Computed values

formula	space group	case	functional	remark	result
AlIn3N4	Pm-3m	-	PBE+D3	-	calculated band gap 0.48 eV
Al9NbTi2	C2/m	neutral niobium-on-titanium antisite defect, vs. pure elements, 36 atoms/cell	PBEsol	-	defect formation energy -0.07 eV
Ti2SiGeN4O2	P1	-	PBE	-	energy of formation -1.43 eV per atom
Ga3PAsSb	P3m1	Si substituting for Ga (next to 1 As and 3 P), 1 in 12	revPBE	doubtful: it includes the strain energy of another functional's geometry	substitution energy 1.22 eV